DFT results

## Tl<sub>7</sub>CaCd<sub>12</sub>Te<sub>8</sub>F<sub>17</sub> [Imm2]
derived from HSE06 and from an estimate of the branch point (r2SCAN+rVV10) results
shifted height of the branch point above the valence-band top: 0.24 eV